First-principles data

Cs3(B12H12)Cl (R-3m) was studied in r2SCAN meta-GGA, where its ω_LO,max equals 2597 cm⁻¹. Within r²SCAN+U+rVV10, WCl4 (P-1) (at 600 K) is found to have an isochoric heat capacity Cv of 1.65 MJ/(m³ K). Within r²SCAN+U, Mg2Ni2Ta2O9 (P-3c1) (at 600 K) is found to have a κ_lat of 3.9 W m-1 K-1, a κ_lat without phonon-isotope scattering of 4.0 W m-1 K-1, a lattice thermal conductivity at a grain size of 100 nm of 2.9 W m-1 K-1, a lattice thermal diffusivity of 1.1 mm²/s, an isochoric heat capacity Cv of 3.58 MJ/(m³ K) and a heat-capacity-weighted phonon–phonon linewidth in per cent of frequency of 4.4. Electrons in HgZn3Se4 (Pmn21) was studied in HSE06+SOC, where its maximum power factor per unit relaxation time (PF/τ) at 300 K equals 1.4 ×10¹⁰ W/(m K² s), its maximum power factor per unit relaxation time (PF/τ) at 600 K equals 3.7 ×10¹⁰ W/(m K² s) and its maximum power factor per unit relaxation time (PF/τ) at 900 K equals 6.6 ×10¹⁰ W/(m K² s). BaSe2S (P-421m) was studied in r²SCAN+rVV10, where its percent change in lattice parameter a per 1% change in volume equals 0.31 and its linear strain along c (%) per 1% increase in volume equals 0.38. Within HSE06+SOC, hole carriers in In2SeS2 (P-3m1) is found to have a maximum power factor per unit relaxation time (PF/τ) at 300 K of 33 ×10¹⁰ W/(m K² s), a maximum power factor per unit relaxation time (PF/τ) at 600 K of 76 ×10¹⁰ W/(m K² s) and a maximum power factor per unit relaxation time (PF/τ) at 900 K of 110 ×10¹⁰ W/(m K² s). Ag2GaS3 (Cc) was studied in r2SCAN meta-GGA, where its Ag rms displacement from equilibrium along a, ⟨u_a²⟩^(1/2), at 298 K equals 0.177 angstrom, its rms vibrational amplitude of Ag in the b direction at 298 K equals 0.151 angstrom, its u_rms of Ag along c at 298 K equals 0.163 angstrom, its Ga rms displacement from equilibrium along a, ⟨u_a²⟩^(1/2), at 298 K equals 0.126 angstrom, its rms vibrational amplitude of Ga in the b direction at 298 K equals 0.118 angstrom and its u_rms of Ga along c at 298 K equals 0.120 angstrom. Within r2SCAN meta-GGA, CuBC4N4 (P-43m) is found to have an average on-site force constant of Cu of 101 N/m, an average on-site force constant of B of 488 N/m, an average on-site force constant of C of 822 N/m and an average on-site force constant of N of 690 N/m.